Simulation summary

Task: estimate the mTASK result for a Cs_Ba center (9-fold site) in Ba4Zr3O10 (#139) (1-in-8 replacement).
Answer: net spin magnetization integrated over the cell 1.008 Bohr magnetons and highest spin magnetic moment among all atomic sites 0.371 Bohr magnetons

Task: estimate the r2SCAN+rVV10 result for Pb substituting for Li in LiSc2NbO6 (R3) (1 in 4).
Answer: net spin magnetization integrated over the cell 1 Bohr magnetons and highest spin magnetic moment among all atomic sites 0.399 Bohr magnetons

Q: What does PBEsol give for a Cu_Pd center (site 5 of 5) in MnPd12Au3 (#123) (1-in-24 replacement) (remark: doubtful)?
A: The net spin magnetization integrated over the cell is 9.567 Bohr magnetons.

Q: What does MS1 give for an As_Sn center in kesterite Cu2ZnSnSe4 (#82) (1-in-5 replacement) (remark: doubtful: the moment doesn't fit the electron count, so bands are partly filled on this k-mesh)?
A: The net spin magnetization integrated over the cell is 0.853 Bohr magnetons and the highest spin magnetic moment among all atomic sites is 0.088 Bohr magnetons.